Calculated properties

r2SCAN+rVV10 run on one H2 molecule on free-standing graphene with a 21.8° tilt boundary of pentagons and heptagons, at the transition state for passing through finished: pore expansion ⟨Δr_∥⟩ (mean in-plane displacement of the nearest atoms, positive away from the guest) = 0.07 Å, maximum atomic displacement in the sheet = 0.53 Å, deformation energy E_def of the sheet = 0.81 eV, total spin magnetic moment = 0.00 μB